Formula & System & Method & Remark & Result \\
\hline
wurtzite Ga0.75Sc0.25N doped with O (12.5% of anion sites), charge-compensated by cation vacancies (4.17% of cation sites) & fully relaxed, single Ga34Sc12N42O6 SQS, single domain & PBEsol & not checked against measurements & piezoelectric coefficient e33 1.44 C/m²; piezoelectric coefficient e31 -0.40 C/m²; piezoelectric coefficient e15 -0.23 C/m²; clamped-film piezoelectric coefficient e31,f -1.04 C/m² \\
Pca2₁ ZrO2 with 12.5% La on cation sites and compensating vacancies on 3.12% of O sites, dopants filling adjacent cation planes perpendicular to the b axis in turn & unstressed Zr28La4O62 supercell, single-domain, long axis labelled 1, positive 3 along the polarization relative to the fluorite parent phase & r2SCAN+rVV10 & not checked against measurements; linear only in small strains; functionals disagree widely & piezoelectric coefficient e33 -1.43 C/m² \\
polar orthorhombic (Pca21) Hf0.5Zr0.5O2 with Al on 6.25% of the cation sites and compensating vacancies on 1.56% of the O sites & (001) film at -1% biaxial strain, one quasi-random Hf15Zr15Al2O63 cell, single domain, axis 1 the long one and 3 along the polarization as counted from fluorite & PBEsol & not checked against measurements & piezoelectric coefficient e33 -0.89 C/m²; piezoelectric coefficient e31 -1.01 C/m²; piezoelectric coefficient e32 -1.46 C/m²; piezoelectric coefficient e15 -0.15 C/m²; piezoelectric coefficient e24 1.00 C/m² \\
polar orthorhombic (Pca21) HfO2 with Sc on 6.25% of the cation sites and Nb on 6.25% of the cation sites & 0 GPa, Hf28Sc2Nb2O64 quasirandom supercell, single configuration, single domain, 1-axis on the long axis, 3-axis on the polarization vector as defined from cubic fluorite & r2SCAN+rVV10 & not checked against measurements & piezoelectric coefficient e33 -1.39 C/m²; piezoelectric coefficient e31 -1.75 C/m²; piezoelectric coefficient e32 -1.52 C/m²; piezoelectric coefficient e15 -0.27 C/m²; piezoelectric coefficient e24 0.67 C/m² \\
wurtzite-type AlN with indium substituted on 16.7% of the cation sites & (0001) film, +2% biaxial strain, one Al40In8N48 SQS, single-domain & r2SCAN & not checked against measurements & piezoelectric coefficient e33 1.69 C/m²; piezoelectric coefficient e31 -0.45 C/m²; piezoelectric coefficient e15 -0.21 C/m²; clamped-film piezoelectric coefficient e31,f -1.00 C/m² \\
(Mg, Ta)-codoped w-GaN with Mg on 25% and Ta on 12.5% of cation sites & fully relaxed, single Ga30Mg12Ta6N48 SQS, single domain & HSE06 & not checked against measurements & piezoelectric coefficient e33 1.17 C/m²; piezoelectric coefficient e31 -0.38 C/m²; piezoelectric coefficient e15 -0.23 C/m²; clamped-film piezoelectric coefficient e31,f -0.83 C/m² \\
Gd-doped polar orthorhombic Hf0.5Zr0.5O2 (Pca2₁) with Gd on 6.25% of cation sites and charge-compensating vacancies on 1.56% of O sites & (001) thin film under +2% epitaxial strain, equal biaxial, one Hf15Zr15Gd2O63 SQS supercell, single-domain, Cartesian 1 along the longest lattice vector of the polar cell, 3 along +P with fluorite as the zero of polarization & r2SCAN & not checked against measurements & piezoelectric coefficient e33 -2.02 C/m²; piezoelectric coefficient e31 -3.26 C/m²; piezoelectric coefficient e32 -2.06 C/m²; piezoelectric coefficient e15 -0.63 C/m²; piezoelectric coefficient e24 0.40 C/m² \\
(Zn, Hf)-codoped w-AlN with Zn on 12.5% and Hf on 12.5% of cation sites & fully relaxed, single Al36Zn6Hf6N48 SQS, single domain & r2SCAN+rVV10 & not checked against measurements & piezoelectric coefficient e33 2.20 C/m²; piezoelectric coefficient e31 -0.75 C/m²; piezoelectric coefficient e15 -0.28 C/m²; clamped-film piezoelectric coefficient e31,f -1.74 C/m² \\